Ca25Mg7O32 (Fmmm) was studied in r2SCAN0, where its net magnetic moment equals 0.00 μB/atom.
Within DFT (r2SCAN), a dilute W solute in Co6GeB2 (Immm) is found to have a heat of solution of W of 0.39 eV, a heat of solution of W at saturation of 0.93 eV and a change of volume by one atom of W of 6.3 Å³.
CuNb2Te4 (Pm) was studied in r2SCAN+rVV10, where its surface energy of the lowest termination of the easiest face equals 0.66 J/m².
A neutral lead vacancy in calcium plumbate (Ca2PbO4) (Pbam) (Pb-rich growth conditions) was studied in DFT (r2SCAN), where its formation energy equals 7.99 eV.
LaCeN2 (R-3m) was studied in DFT (r2SCAN) (remark: the magnetic order is undecided), where its net magnetic moment equals 0.00 μB/atom.
Ti4SnC3 (P63/mmc) was studied in r2SCAN+rVV10, where its volume equals 12.4 Å³/atom.
Be2Pb2AsP3 (C2) was studied in DFT (r2SCAN), where its formation energy equals -0.10 eV/atom.
Within DFT (r2SCAN), a (111)-oriented W3Mo surface (Fm-3m) is found to have a surface energy of 3.63 J/m2.
M-neodymium tantalate was studied in DD-RSH-CAM (remark: 4f levels left out), where its computed excess of the least direct gap over the band gap by DD-RSH-CAM equals 0.18 eV.
a (114)-oriented HfIr2 surface (I41/amd) was studied in DFT (r2SCAN), where its surface energy equals 2.70 J/m2.
Within DFT (r2SCAN), La3Au3Bi4 (I-43d) is found to have a density of 10.90 g/cm³, an energy above competing phases of -73 meV/atom and a cohesive energy of 4.06 eV/atom.
Within DFT (r2SCAN), Hf4AlAs (I422) is found to have a computed band gap of 0.00 eV.